Simulation summary

Pd2Sn [P-62m, hexagonal], (10-10) surface plane, 12.8 Å film; HSE06 (remark: doubtful: it includes the strain energy of another functional's geometry); surface energy γ: 1.32 J/m²
Ir3PtAl4 [P4/mmm], (110) surface, 6.2 Å film; GGA-PBEsol; surface energy γ: 2.28 J/m²
PtNiCu3 [Imm2, orthorhombic], (110) surface plane, 8.4 Å film; AM05 (remark: doubtful: it includes the strain energy of another functional's geometry); surface energy γ: 2.00 J/m²
ordered HgSe0.5Te0.5 [Pmn21, orthorhombic], (100) surface plane, 13.4 Å film; r²SCAN; surface energy γ: 0.17 J/m²
Co2Pt2Ni5 [C2/m], (001) surface, 10.8 Å film; EAM (force field); surface energy γ: 2.47 J/m²
InSeO3F [P-1, triclinic], (100) surface plane, 8.2 Å film; GGA-PBEsol; surface energy γ: 0.35 J/m²
Ni2Au3CuSn6 [P-31m, trigonal], (11-20) surface plane, 10.7 Å film; AM05 (remark: doubtful: it includes the strain energy of another functional's geometry); surface energy γ: 1.04 J/m²
Pd2AuSn4 [R-3m], (10-11) surface, 7.5 Å film; PET-OMat-S (machine-learned potential); surface energy γ: 0.54 J/m²